First-principles data

Compound; Space group; System; Functional; Remark; Result
amorphous 3:1:2 indium-gallium-zinc oxide; -; "In atom (bonded to 6 O; 2.66 Å from the defect) at interstitial H (charge +1; as a hydroxyl; nearest metals Zn at 2.3 Å, Zn at 2.3 Å, Zn at 2.5 Å, In at 2.6 Å and In at 2.7 Å)"; LAK on r²SCAN geometries; "such values missed their lab check, which had only other elements; a learned potential made the glass"; quadrupole coupling C_Q of ¹¹⁵In -115 MHz
gas-phase dissociative ionization e⁻ + BMe3 → BMe2⁺ + CH3 + 2 e⁻; -; -; PBE0-D3(BJ)//ωB97X-D3(BJ); not checked against measurements; thermochemical threshold energy at 0 K 10.37 eV
isolated neutral He–Lu atom pair; -; lowest electronic state found, spin-unrestricted; scalar-relativistic r²SCAN; -; "expectation value of S² (2.4 Å apart) 0.90; expectation value of S² (2.6 Å apart) 0.90; expectation value of S² (2.8 Å apart) 0.90; expectation value of S² (3 Å apart) 0.89; expectation value of S² (3.25 Å apart) 0.89"
rutile TiO2 with 2 Y for Ti and 1 O vacancy in 8 formula units; -; lowest arrangement found, (110) film clamped to the lattice of IrO2, space group Cm, the ideal rutile cell's axes a ≤ b; PBEsol on r²SCAN+rVV10 geometries; "this method missed its lab check; the rutile cell is partly reconstructed; for one orientation of the dopants"; "optical permittivity along a 5.32; optical permittivity along b 5.62; optical permittivity along c 6.03"
lanthanum- and silicon-doped Pca2_1 ZrO2 with the two dopants on 6.25% and 3.12% of the cation sites respectively and 1.56% of the O sites vacant for charge compensation; -; stress-free, one quasi-random Zr29La2SiO63 cell; r²SCAN+rVV10; -; "mean Born effective charge of La 4.33 e; mean Born effective charge of Zr 5.35 e; mean Born effective charge of Si 3.85 e; mean Born effective charge of O -2.66 e"
C at the Σ9 (221)[1-10] symmetric tilt boundary in face-centred cubic Cu; -; interstitial, 2.61 solute atoms per nm²; PBEsol + Landauer transport; the same calculation in r2SCAN missed its lab check on pure metals' clean boundaries; "specific resistance added to the clean boundary's 0.149 fΩ m²; specific resistance 0.395 fΩ m²; mean electron reflection probability 31.0 %; Landauer conductance per area 0.7867 ×10¹⁵ S/m²"
N2 adsorbed on Si(111)-(1×1)-H with monolayer H termination of the top Si atoms; -; coverage 0.87 per nm², intact; ωB97M-V//r²SCAN+rVV10; not checked against measurements; adsorption energy (negative if bound) -0.07 eV
self-trapped holes (a peroxide at charge +2) in amorphous In-Ga-Zn oxide (In:Ga:Zn = 1:3:6); -; mean over sites at the top of the valence band; r2SCAN meta-GGA; "a learned potential made the glass; not checked against measurements, and a related check on crystals missed"; "transition level below conduction band (+2/0) 1.74 eV; transition level above valence band (+2/0) -0.31 eV"
pristine am-InGaZnO4 surface; -; "C atom (bonded to 2 F and C, and to O of the surface; one of 2 alike) of intact adsorbed hexafluorobutadiene, coverage 0.86 per nm²"; r²SCAN on r²SCAN+rVV10 geometries; "one small patch, and a learned potential made the glass; a bond of the surface opens"; "Bader charge of C (ground state) 1.80 e; Bader charge of C (with the core hole, counting its charge) 0.72 e; adsorbate's gain of Bader electrons with the core hole (which overstates the charge transfer) 0.91; range of the initial-state C 1s shifts over the like atoms (highest less lowest) 0.32 eV"
hexagonal Ru; P63/mmc; randomly distributed N interstitials, 3.1 per 100 lattice sites, atoms at rest, averaged over directions; PBEsol + Kubo-Greenwood; not checked against measurements; "residual resistivity 14.1 μΩ cm; residual resistivity per defect concentration 4.5 μΩ cm per % of sites"
zincblende AlAs; F-43m; F(As), charge +2, F relaxed off the site, no free-carrier scattering, 1e20 defects/cm³; PBEsol (partly with r²SCAN force constants) + T-matrix and Boltzmann transport; the same calculation in r2SCAN missed its lab check on dopants that give free carriers; "mean phonon-defect scattering rate from the mass change alone (0.5 THz) 0.011 ns⁻¹; mean phonon-defect scattering rate from the mass change alone (1 THz) 0.18 ns⁻¹; mean phonon-defect scattering rate from the mass change alone (1.5 THz) 0.97 ns⁻¹; mean phonon-defect scattering rate from the mass change alone (2 THz) 4.0 ns⁻¹; mean phonon-defect scattering rate from the mass change alone (3 THz) 34 ns⁻¹; mean phonon-defect scattering rate from the mass change alone (4 THz) 81 ns⁻¹"
gas-phase reaction In(NMe2)3 → In(NMe2)2 + NMe2; -; -; a collision-limit estimate on PBE0-D3(BJ); not checked against measurements; "log10 of an upper bound on the high-pressure rate constant in s⁻¹ (200 °C) -2.8; log10 of an upper bound on the high-pressure rate constant in s⁻¹ (300 °C) 1.2; log10 of an upper bound on the high-pressure rate constant in s⁻¹ (400 °C) 4.0"
tetragonal Al2Cu; I4/mcm; (111) facet, outer planes as cut: Al2/Al/Cu2/Al at depths of 0.0/0.6/0.8/1.0 Å, axes: 6.0 × 6.0 × 4.9 Å; r²SCAN+rVV10//rev-vdW-DF2; "not checked against measurements; in this method the crystal is unstable against its neighbouring phases"; surface energy (at mid-range chemical potentials) 1.49 J/m2
cubic AsGa; F-43m; in compression along [100], other stresses relaxed; HSE06 on r²SCAN geometries; not checked against measurements; ideal compressive strength (estimated at r2SCAN's peak strain) 9.77 GPa
decomposition of surface-bound CO2 to surface-bound CO and oxygen adatom on Rh(111); -; -; RPBE//rev-vdW-DF2; -; energy of the transition state relative to the gas-phase reactant 1.08 eV
the reaction Co(CO)4(g) + 2 SiH3N(CH3)2(g) → CoSi2(s) + 2 HN(CH3)2(g) + 4 CO(g) + 2 H2(g); -; -; ωB97M(2) with measured sublimation enthalpies and rev-vdW-DF2's formation energy of the solid; the same calculation in ωB97M-V missed its lab check; reaction enthalpy at 298 K 1.86 eV
wurtzite-type AlN with Y substituting 8.33% of the cations in c-axis-oriented columns; -; stress-free, Al44Y4N48 cell, uniform polarization reversal through the layered hexagonal structure; r2SCAN meta-GGA; -; spontaneous polarization (half the charge switched along c) 127.5 μC/cm²
gas-phase reaction GeMe3Cl → GeMe3 + Cl; -; -; a collision-limit estimate on r²SCAN-D4//PBE0-D3(BJ); not checked against measurements; "log10 of an upper bound on the high-pressure rate constant in s⁻¹ (200 °C) -30.6; log10 of an upper bound on the high-pressure rate constant in s⁻¹ (300 °C) -22.3; log10 of an upper bound on the high-pressure rate constant in s⁻¹ (400 °C) -16.5"
amorphous SiO2 with 4.1 OH per nm²; -; "tricarbonyl(trimethylenemethane)ruthenium adsorbed on a full inhibitor layer of (dimethylamino)trimethylsilane (bound by SiMe3(NMe2) + H* → SiC3H9* + C2H7N; 2.8 per nm²), less one molecule per cell,, 1.45 nm² cell, gas at 10 Pa"; transition-state theory on ωB97M-V//r²SCAN+rVV10; "not checked against measurements; one patch of a glass that a learned potential made; the slab has a lower form; with estimated vibrations"; log10 of the equilibrium fractional coverage by the intact molecule, ignoring reactions (250 °C) -7.6
O-deficient, Y-doped monoclinic Hf0.5Zr0.5O2 (P21/c), 12.5% of cation sites holding Y and 3.12% of O sites empty for charge neutrality; -; stress-free, one quasi-random Hf14Zr14Y4O62 cell; DFT (PBEsol); -; "mean static permittivity (at fixed strain) 19.0; lowest principal static permittivity (at fixed strain) 16.4; middle principal static permittivity (at fixed strain) 19.4; highest principal static permittivity (at fixed strain) 21.2"
Al0.67Sc0.33N (wurtzite), Ga content 16.7% of cation sites; -; (0001) film at 0% biaxial strain, one quasi-random Al24Sc16Ga8N48 cell; r2SCAN meta-GGA; the same calculation in r2SCAN+rVV10 missed its lab check; electromechanical coupling kt² 16.4 %
gas-phase dissociative ionization e⁻ + Ti(OtBu)2 → Ti(OtBu)⁺ (rearranged) + OtBu + 2 e⁻; -; -; r²SCAN-D4//ωB97X-D3(BJ); not checked against measurements; thermochemical threshold energy at 0 K 11.02 eV
OH-terminated a-WO3 (4.1 OH/nm²) as a model for tungsten native oxide; -; "HfCl4 adsorbed on a full inhibitor layer of acetic acid (bound by AcOH + OH* → C2H3O2* + H2O; 3.4 per nm²), 1.46 nm² cell"; transition-state theory on ωB97M-V//r²SCAN+rVV10; "not checked against measurements; one patch of a glass that a learned potential made; with estimated vibrations"; "Arrhenius activation energy of molecular desorption (250 °C) 1.51 eV; log10 of the rate constant of molecular desorption in s⁻¹ (150 °C) 0.3; log10 of the rate constant of molecular desorption in s⁻¹ (250 °C) 3.7; log10 of the rate constant of molecular desorption in s⁻¹ (350 °C) 6.1"
gas-phase reaction Ir(MeCp)(CO)2 + NH3 → Ir(NH2)(CO)2 + MeCpH; -; -; CCSD(T)//PBE0-D3(BJ); "not checked against measurements; the saddle lies below the separated products; the barrier from the reactants' complex may be much higher"; activation enthalpy at 298 K (one step, from separated reactants) 117.1 kJ/mol